Calculated properties

| Formula | Symmetry | System | Method | Remark | Result |
|---|---|---|---|---|---|
| initially bare Ge(100), with buckled dimers (p(2×2)), then modified (added O: 6.3 per nm²) | - | recoil ejection of GeO from the surface, kick along the outward normal to the group GeO as a whole with ligands that it shared with its neighbours, which has 1 Ge-O and 1 O-Ge bonds to the surface and whose Ge is outermost, 1.28 nm² cell at 0 K | r²SCAN | Bader's method divides the host's own bonds unreliably | initial Bader charge of the Ge recoil atom 1.22 e; pre-recoil average Bader net charge of the germanium atoms bonded to it 1.66 e |
| amorphous InGaO_x (In/Ga = 3/1) | - | O atom (bonded to 3 In and 1 Ga; 2.66 Å from the defect) at interstitial H (charge +1; as a hydroxyl; nearest metals Ga at 2.2 Å, In at 2.6 Å, In at 2.6 Å, In at 2.7 Å and In at 2.7 Å) | LAK on r2SCAN geometries | such values missed their lab check; a learned potential made the glass | ¹⁷O C_Q 2.63 MHz |
| α-Al2O3 | R-3c | C on O's site next to interstitial Cu, charge +1, spin 1, about C1 symmetry, nucleus: O with 4 Al at 1.92 to 2.07 Å and 1 Cu at 2.10 Å, 2.8 Å from the atom with the most spin | r2SCAN on HSE06 geometries | - | eQV_zz/h at the ¹⁷O nucleus 1.72 MHz; net spin within the atom's Voronoi cell 0.056 electrons |
| cyclo[CH(SiI)CHCHCHCH]* → cyclo[CH(Si)CHCHCHCH]* + I* on the Si-terminated C49-TiSi$_{2}$(021) surface (a < c < b setting) | - | - | rev-vdW-DF2 | not checked against measurements | energy change of the surface reaction, each species adsorbed on its own -0.46 eV |
| AlH(CH$_{3}$)$_{2}$_ad → AlH(CH$_{3}$)_ad + CH$_{3}$_ad on Br-precovered Al$_{3}$Ti(110) (Al-term., 8.6 Br_ad/nm²) | - | periodic surface cell of 1.4 square nanometres | rev-vdW-DF2 | this method missed its lab check on clean surfaces' barriers; the surface itself rearranges; the layer rearranges into a lower form than its reference; an adsorbed state may be short-lived; the layer has a lower arrangement that the search missed; the barrier may be far too high, as the path may not begin at the reactant's lowest pose; counts from the reactant's rearranged layer; may include a further rebuilding of the surface; only an estimate, as no saddle converged | forward activation barrier from the adsorbed reactant 1.45 eV |
| ordered Hf$_{0.5}$Zr$_{0.5}$O$_{2}$ | #4 | S$_\text{O}$ defect, ordered alloy, 2a site coordinated by 2 Zr, 1 Hf and 1 O at an average distance of 2.21 Å | HSE06 | an unsure finite-size correction; a charge may not be stable; the host's gap may be too narrow | (+6/+2) level relative to the valence band maximum 1.56 eV; (+6/+2) level's depth below the conduction band minimum 4.18 eV |
| α-cristobalite SiO$_{2}$(101) surface with 4.9 single silanol groups per nm² | - | band of the bend of OH bonded to Hf and Si (one mode per cell) at the reacting site after the step O-HfBr3* + H2O → O-HfBr2(OH)* + HBr (earlier: HfBr4 binds at O-H and loses Br as HBr), slab model with a cell area of 1.6 nm² | PBEsol | not checked against measurements; the product may have lower forms; rough, from few k-points | in-plane IR intensity per cell (x + y) 260 km/mol |
| A-type La$_{2}$O$_{3}$ | - | C$_\text{O}$ defect, net magnetization 1 μB (q = -1), 0 μB (q = -2) | DD-r2SCAN | - | (-1/-2) level relative to the valence band maximum 4.23 eV; (-1/-2) level's depth below the conduction band minimum 1.80 eV |
| first intermediate in the aqueous cleavage of the Si-H bond of Si(OSiH3)(SiH3)2-H (a cluster model of silicon's native oxide) by HF with H3O⁺ | - | 3 further explicit waters, etchant at 1 mol/L, its parts already together, associative path; at this point: adduct | B3LYP-D4/C-PCM | - | Si–H distance to the leaving group 1.481 Å; new-bond length d(Si–F) 1.735 Å; angle subtended at the central atom by the added group and the leaving group 97 degrees |
| Ru(cyclo[CCHCHCHCHCH])(chd) adsorbed on Al/Ru-terminated RuAl(110) | - | chd: 1,3-cyclohexadiene | rev-vdW-DF2 | an adsorbate's ring lies on the surface, and has nearly left its metal | nearest-neighbor distance from adsorbate Ru to surface Ru 2.48 Å; minimum adsorbate–surface Ru–Al distance 2.59 Å; minimum adsorbate–surface C–Al distance 2.21 Å; minimum adsorbate–surface C–Ru distance 2.17 Å; d$_{max}$(Ru-C) within the adsorbate 2.31 Å; d$_{max}$(C-C) within the adsorbate 1.54 Å |
| amorphous GaZnO_x (Ga/Zn = 1/1) | - | O atom (neighbours Ga at 1.85 Å (which has 3 O), Ga at 1.87 Å (4 O), Zn at 1.94 Å (4 O); 2.4 Å from the defect) at an O vacancy with one H 3.2 Å away (charge 0; as H on metal; the missing O was bonded to 2 Ga and 1 Zn; the metals nearest to the vacant site are Ga at 1.6 Å, Zn at 1.7 Å, Zn at 2.6 Å, Ga at 3.1 Å and Ga at 3.2 Å) | r²SCAN | not checked against measurements; a learned potential made the glass; this form is never the stable one in HSE06 | contact hyperfine parameter for O-17 -18.4 MHz; ¹⁷O hyperfine principal value (smallest in magnitude) -10.2 MHz; ¹⁷O hyperfine tensor eigenvalue of second-largest magnitude -10.7 MHz; ¹⁷O hyperfine principal value (largest in magnitude) -34.4 MHz |
| B grain-boundary diffusion in the Σ = 11 (113)[1$\bar{1}$0] symmetric tilt GB of FCC Cu | - | - | r²SCAN | this method missed its lab check | boron interstitial migration energy in the [1$\bar{1}$0] direction 1.70 eV; boron interstitial migration energy in the [33$\bar{2}$] direction 1.70 eV |
| 4H-CSi | #186 | (S$_\text{C}$ + Ga$_\text{Si}$) complex, energetically preferred configuration in each charge state | DD-r2SCAN | not checked against measurements | Ω$_{rel}$ for q = +1 with E$_{F}$ at the valence-band maximum 13.1 Å³; trace of the relaxation volume tensor for q = +1, E$_{F}$ at the CBM 13.5 Å³; change in formation energy per unit tensile biaxial strain in the (001) plane for charge state +1 with the Fermi level at the valence band maximum -379 meV/%; minimum ∂E$_{form}$/∂ε over orientations, uniaxial tension along [100] with lateral relaxation, charge state +1, Fermi level at E$_{v}$ -165 meV/%; maximum strain derivative of the defect formation energy over orientations, uniaxial tension along [100], charge state +1, Fermi level at the VBM -144 meV/% |
| shorted capacitor of wurtzite Al0.67Sc0.33N (0001) on Pt(111) and under Hf-ended HfN(111) | - | 8 cation planes thick, ordered alloy with zigzag chains of the rarer cation, fcc Pt and rock-salt HfN strained to fit the film, abrupt single-domain model, polarized toward the top interface | r2SCAN+rVV10 | the same calculation in HSE06 missed its lab check | n-type Schottky barrier with polarisation pointing away from the interface 1.65 eV; electron barrier height for polarization directed toward the interface 0.33 eV; φ$_{Bp}$ at the interface where P points from the electrode into the film 1.33 eV; φ$_{Bp}$ at the interface where P points from the film into the electrode 2.64 eV |
| H-terminated Si$_{0.5}$Ge$_{0.5}$(100)-(2×1) with one H per dimer atom | - | etch step (*Ge)2(*SiH)Ge• + Cl2(g) → (*Ge)2(*SiH)GeCl + Cl(g) (the dangling bond taking Cl from Cl2), lateral cell size: 1.22 nm² | RPBE//r2SCAN+rVV10 | r2SCAN+rVV10 missed its lab check on barriers; no saddle was found; one random arrangement of the alloy; other bonds change too; semilocal DFT tends to lower or remove radicals' barriers; the barrier from the intact adsorbed state is unknown | max(E$_{later}$ − E$_{earlier}$) over all pairs of states on the reaction pathway, desorption included 1.32 eV |
| Si-O scission by HF$_{2}$⁻(aq) in SiF$_{3}$-OHf(OH)$_{3}$ (Hf silicate cluster) | - | microsolvated by 3 extra waters, 1 mol/L etchant, associative route, not the most favorable path found | ωB97M-V/C-PCM//B3LYP-D4 | this method missed its lab check; the metal has fewer neighbors than in many solids, so may react far more easily than its film; the metal may hold too few waters; forms with a further bridge, which can be much lower, were left out | largest free energy barrier at 25 °C measured from the reactants or any preceding minimum 55.6 kJ/mol |
| Si(100)-(2×1) surface made up of H–Si–Si–OH dimers with all OH groups on one side of the row | - | band of the Si-O stretch of OH bonded to Si (2 modes per cell) at the reacting site before the step O-H* + MoO2Cl2 → O-MoO2Cl* + HCl, slab model with a cell area of 1.2 nm² | rev-vdW-DF2 | - | intensity-weighted harmonic frequency ΣI_iω_i/ΣI_i 783 cm⁻¹ |
| pristine Ta(110) | - | C atom (in C3H7O; bonded to H, O and 2 C) of reacted iPrOH (split into C3H7O (on Ta) and H (on Ta)), adsorption density 0.81 nm⁻² | r2SCAN ΔSCF on r2SCAN+rVV10 geometries | not checked against measurements; other products may be lower | core-level C 1s binding-energy shift (relative to C bonded to H, O and 2 C in gaseous iPrOH, after adding the adsorbate-free surface's work function) -0.94 eV; initial-state part of the C 1s shift (relative to C bonded to H, O and 2 C in gaseous iPrOH, after adding the adsorbate-free surface's work function) 1.73 eV; final-state (screening) part of the C 1s shift (relative to C bonded to H, O and 2 C in gaseous iPrOH, after adding the adsorbate-free surface's work function) -2.67 eV |
| F-covered bixbyite In$_{2}$O$_{3}$(111) with 3.4 F atoms per nm² | - | ligand transfer F* + Si(CH3)4 → CH3* + SiF(CH3)3, which hands CH3 to a top In atom (originally bonded to 3 O and 3 F), in-plane supercell area: 1.78 nm2 | HSE06-D3(BJ)//r2SCAN+rVV10 | not checked against measurements; the reagent may bind far more strongly at the surface's O | binding energy of the reactant on the surface before reaction (negative if bound) -0.46 eV |
| gas-phase protonolysis TS for NbHF$_{4}$ + H$_{2}$ → NbH$_{2}$F$_{3}$ + HF | - | on the singlet potential energy surface | ωB97X-D3(BJ) | - | H···F separation in the nascent bond 1.14 Å; Mayer bond order of the developing hydrogen–fluorine bond 0.46 |
| O vacancy with 2 N in place of 2 O beside it near the interface of orthorhombic Hf0.5Zr0.5O2(100) on amorphous Al2O3 | - | a-Al$_{2}$O$_{3}$ side of interface 1, d = 0.7 Å | HSE06 | one site in one model | total spin magnetic moment (q = +2) 0.00 μ_B |
| thermal atomic layer deposition of Ni on Ni(111) from NiCl$_{2}$ and CH$_{3}$CH(CH$_{3}$)OH, with NiCl$_{2}$ dosed first | - | doses: 10 Pa for 2 s then 100 Pa for 10 s, with 5 s purges | a mean-field microkinetic model on rev-vdW-DF2 (worse than guessing on published processes) | this model missed its lab check; growth may be false or begin too cold, as the functionals may put it too far downhill; may miss an oxide, with no Hubbard U; no growth of Ni; growth may be false, as a reactant would probably just condense | net Ni growth per cycle at 100 °C 0.00 atoms/nm² |
| reaction Ni(tmeda)Cl* + AlH(CH3)2Cl* → Ni(tmeda)(CH3)Cl* + AlH(CH3)Cl* on Al-terminated Ni2Al3(10-11) | - | tmeda: tetramethylethylenediamine | harmonic transition-state theory on rev-vdW-DF2 | this method missed its lab check on barriers; the barrier may be far too high, as the path may not begin at the reactant's lowest pose | log10 of the site-normalized forward rate constant in s⁻¹ at unit coverages, 200 °C -6.5; log10 of the site-normalized forward rate constant in s⁻¹ at unit coverages, 300 °C -3.1; log10 of the site-normalized forward rate constant in s⁻¹ at unit coverages, 400 °C -0.7 |
| Ru | Fm-3m | in shear on (001) along [100], other stresses relaxed | r²SCAN | past the first instability in r2SCAN | relative change in shear-plane spacing at 7% shear strain 0.8 %; relative change in shear-plane spacing at 10.5% shear strain 1.8 %; relative change in shear-plane spacing at 14% shear strain 3.0 %; relative change in shear-plane spacing at 17.5% shear strain 4.4 %; relative change in shear-plane spacing at 21% shear strain 6.1 %; relative change in shear-plane spacing at 21.9% shear strain 6.6 % |